Simulation summary

- HfTiN(100) slab in Cmmm, orthorhombic: RPBE energy of oxygen adsorption with the revised Perdew–Burke–Ernzerhof (RPBE) functional -2.80 eV, adsorption energy of CO calculated with the RPBE functional -2.08 eV, energy of adsorption of O minus that of CO using the Hammer–Hansen–Nørskov revised PBE (RPBE) functional -0.71 eV
- Zn2SiS4 in I-4: DFT-HSE06 computed bandgap energy 3.87 eV